Task: estimate the LAK ΔSCF on r2SCAN geometries result for an O atom (neighbours In at 2.12 Å (which has 5 O), In at 2.20 Å (6 O), In at 2.31 Å (6 O), In at 2.33 Å (5 O)) in amorphous In-Ga oxide (In:Ga = 2:1) (defect-free, quenched sample 1) (remark: not checked against measurements; a learned potential made the glass).
Answer: ΔEB(O 1s) with respect to the pristine-film O average -0.16 eV

Task: estimate the DFT (PBEsol) result for zinc blende ZnO with Sr on 4.17% of the cation sites (stress-free, one quasi-random Zn46Sr2O48 cell) (remark: not checked against measurements).
Answer: a lattice parameter 4.582 angstrom

Task: estimate the ωB97M(2)//PBE0-D3(BJ) result for the gas-phase reaction ScCp2(NH2) → ScCp2 + NH2 (remark: not checked against measurements).
Answer: bond dissociation enthalpy, ΔH_298 402.9 kJ/mol

Q: What does DD-PBE0 on HSE06 geometries give for a zirconium vacancy (V_Zr) in zircon (O4SiZr) (charge +1, spin 1/2, about C1 symmetry, nucleus: Si with 4 O at 1.60 to 1.70 Å, 1.7 Å from the atom with the most spin) (remark: the state is in doubt; the isotropic part lacks core polarization)?
A: The Fermi-contact hyperfine coupling a for silicon-29 is 32.7 MHz and the anisotropic ²⁹Si hyperfine constant b (A∥ = a + 2b) is -1.04 MHz.

Task: estimate the rev-vdW-DF2 result for the reaction Al(C2H5)2F* → Al(C2H5)F* + C2H5* on Al/Co-terminated CoAl(110).
Answer: dTS(Al-C), breaking bond 2.45 angstrom, magnitude of the TS imaginary frequency with the slab atoms held fixed 72 cm^-1, Bader charge on the adsorbate in the transition state (net) -0.07 e and change in forward activation energy on including zero-point energy -0.02 eV

Q: What does HSE06 on r2SCAN geometries give for GaAs (space group F-43m) doped with 6.9×10²⁰ cm⁻³ Zn occupying 3.12% of the Ga sublattice (periodic dopants in the neutral charge state, lattice vectors of the r2SCAN-relaxed undoped host, spin-orbit effects omitted) (remark: not checked against measurements)?
A: The depth of the Fermi level below the VBM (pristine host, same hole density, compensating jellium) is 0.232 eV.

Task: estimate the PBEsol on r2SCAN+rVV10 geometries result for a rutile TiO2 supercell (8 formula units) with 1 Ca and 2 Ta substituting for Ti atoms (most stable of the configurations tested, unstressed, monoclinic Cm, axes as in ideal rutile with a ≤ b) (remark: not checked against measurements).
Answer: average Born effective charge of Ti along the a axis 5.53 e, average Born dynamical charge of Ti along b 5.53 e, mean cc component of the Born effective charge tensor of Ti 6.70 e, average Born effective charge of Ta along the a axis 7.49 e, average Born dynamical charge of Ta along b 7.49 e and mean cc component of the Born effective charge tensor of Ta 7.54 e

Q: What does ωB97M-V//r2SCAN+rVV10 give for the reaction O-H* + HfI4 → O-HfI3* + HI at a full inhibitor layer of bis(dimethylamino)dimethylsilane (bound by SiMe2(NMe2)2 + H* → SiC4H12N* + C2H7N; 1.7 per nm²) on non-crystalline HfO2 with 6.7 surface OH groups per square nanometer (lateral cell area: 1.19 nm²) (remark: not checked against measurements; an unconfirmed saddle; one patch of a glass that a learned potential made; other bonds change too)?
A: The apparent activation energy relative to the separated reactants is -1.44 eV and the ΔETS = ETS(with inhibitor) − ETS(without inhibitor), best site on each surface is 0.81 eV.

Task: estimate the harmonic transition-state theory on rev-vdW-DF2 result for the conversion of adsorbed CH2C and adsorbed oxygen into adsorbed CHC and adsorbed OH on Ir(111) (remark: this method missed its lab check on barriers).
Answer: log10 of the forward rate constant in s⁻¹ at 200 °C, per site at unit coverages -2.4, log10 of the forward rate constant in s⁻¹ at 300 °C, per site at unit coverages 0.4, log10 of the forward rate constant in s⁻¹ at 400 °C, per site at unit coverages 2.3 and lg(k_rev/s⁻¹) at 300 °C, site-normalised, unit coverages 7.5

Task: estimate the ωB97M-V/SMD//B3LYP-D4 result for the intermediate in the aqueous cleavage of the Zn-O bond of Zn(OH)(H2O)2-OGa(OH)2(H2O) (a cluster model of an oxide of In, Ga, Zn or Sn, such as IGZO or ITO) by HF with H3O⁺ (3 further explicit waters, etchant at 1 mol/L, its parts already together, a path on which the metal first binds the new group; at this point: with the bond whole and a new group other than water on the metal).
Answer: Zn(central)–O(leaving) Wiberg index 0.15, intrinsic atomic orbital (IAO) charge on the Zn center 1.58 e, charge of the departing O atom in the intrinsic atomic orbital basis -0.96 e and Wiberg index of the Zn–F bond just formed 0.13

Task: estimate the r2SCAN+rVV10 result for the etch step (*Si)SiCl3 + HCl(g) → *SiH + SiCl4(g) (HCl breaking the last Si-Si back bond; once the site has reacted with 2 HCl) on mono-H-terminated Si(111), one H per top-layer Si (lateral cell area of 1.15 nm²) (remark: other bonds change too; the product probably lies well above its usual form).
Answer: bond distance of the new Si–H bond in the final state 1.51 angstrom

Task: estimate the TASK on r2SCAN geometries result for 3C-SiC (F-43m) with Ge on 1.56% of the C sites (7.6×10²⁰ cm⁻³) (periodic array of neutral dopants, at the undoped r2SCAN lattice, no spin-orbit coupling) (remark: not checked against measurements).
Answer: doped-to-undoped conduction band velocity ratio at the filling level for one electron per dopant, corrected for supercell band folding 1, fraction of spectral weight remaining in the unfolded conduction band at the one-electron-per-dopant filling level 96 %, Ge-derived fraction of the conduction band (CB) at the nominal Fermi level for one electron per impurity 1.5 % and contribution of the replaced host atom to the conduction band before doping, at the Fermi level for one electron per dopant 0.4 %